DFT results

Task: estimate the r²SCAN result for MnFe3N4 (I-42m).
Answer: net magnetic moment μ 0.10 μB per atom

Task: estimate the r2SCAN+U result for HgNiPuO6 (C2/c).
Answer: energy above the convex hull 180 meV atom⁻¹ and calculated density 8.00 g/cm3

Q: What does r2SCAN+rVV10 give for FrAgCu2Se2 (C2/m)?
A: The electron density-of-states effective mass is 1.3 m₀, the effective conduction band density of states (300 K) is 3.5e+19 cm^-3, the energy separation to the next conduction band is 0.09 eV, the effective hole mass is 0.72 m₀, the hole DOS mass mdh is 0.92 m₀ and the valence band effective density of states Nv at 300 K is 2.2e+19 cm^-3.

Task: estimate the r2SCAN+rVV10 shifted to the HSE06 gap result for C13H19NO2 (P-1).
Answer: photon energy hν at the 1 per micron onset of direct absorption 4.43 eV, calculated energy difference ΔE (absorption onset minus band gap) 0.07 eV, photon energy hν at the 10 per micron onset of direct absorption 5.06 eV, α at 589 nm (direct transitions only) 0.00 per μm and η_max of an ideal 0.5 μm thick solar cell (direct transitions only) 0.0 %

Q: What does r2SCAN+rVV10 give for BaAgScTe3 (Cmcm)?
A: The rigidity modulus is 23.2 GPa, the E is 59.0 GPa, the Poisson ratio is 0.27, the calculated density is 6.15 g/cm3, the bulk modulus under hydrostatic loading is 42.9 GPa and the universal anisotropy factor AU is 0.48.

Task: estimate the r²SCAN result for CsAg3F6 (P1).
Answer: electron density-of-states effective mass 4.4 m₀, effective conduction band density of states (300 K) 2.3e+20 cm^-3, energy of the next same-spin conduction band above the lowest conduction band 0.01 eV, effective hole mass 2.5 m₀, hole DOS mass mdh 3.8 m₀ and valence band effective density of states Nv at 300 K 1.9e+20 cm^-3

Task: estimate the r²SCAN result for Hf2IrCu (Fm-3m).
Answer: calculated VBM–CBM gap 0.00 eV

Q: What does r²SCAN give for SrCa2 (I4/mmm)?
A: The shortest Ca–Ca distance is 3.92 Å and the shortest Sr–Sr distance is 4.07 Å.